formula & space group & case & functional & remark & result \\
\hline
rhombohedral GeSb2Te4 (0001)/tetragonal Sr4As2O (101) interface & - & - & r2SCAN+rVV10 with HSE06 band edges & this method missed its lab check & hole barrier from GeSb2Te4 into Sr4As2O 0.19 eV; electron barrier from Sr4As2O into GeSb2Te4 -1.43 eV \\
EuCuGa3 & I4mm & - & r2SCAN+U & - & mean local plus induced spin moment per Eu atom 7.09 μ_B \\
NZP-type O24P6SrZr4 & - & oxygen monovacancy, site 18f at 0.0 0.18 0.09 & DD-RSH-CAM & - & (2-/-) thermodynamic transition level below the conduction band edge 0.50 eV \\
Rb3K2AuSb2 & R-3m & - & r2SCAN+rVV10 & - & zz component of the Au electric-field-gradient tensor in its principal axis system -52.1 ×10²¹ V/m²; asymmetry parameter η of the Au EFG tensor 0.00 \\
AgSSrTe2Y & Cmcm, No. 63 & - & HSE06 + spin-orbit coupling & - & intrinsic conductivity per unit relaxation time (σ/τ) at T = 600 K 5.3e-06 ×10¹⁸ per Ω m s \\
Ca5Ge3O11 & P-1, No. 2 & antimony incorporated on the germanium sublattice, site 2i at 0.21 0.21 0.02, in the growth that favours it most & r2SCAN with HSE06 band edges & - & ΔEf(q = +1) with the Fermi energy at the VBM -1.81 eV; ΔEf(q = 0) with the Fermi energy at the VBM 1.75 eV; ΔEf(q = -1) with the Fermi energy at the VBM 4.52 eV \\
body-centered tetragonal In (101)/monoclinic Bi2O3 (010) interface & - & - & r2SCAN+rVV10 with HSE06 band edges & this method failed a lab check: a barrier's change between two metals on one substrate & φBn 0.43 eV \\
Y2CoSb & P21/m & - & r²SCAN & - & mean spins by Hirshfeld partitioning (Co) 1.43 μB \\